DFT results

formula & symmetry & case & method & cleavage energy [J/m²] \\
\hline
Bi$_{2}$Po$_{2}$S & No. 166 & nanosheet, 2 layers & LDA & 0.38 \\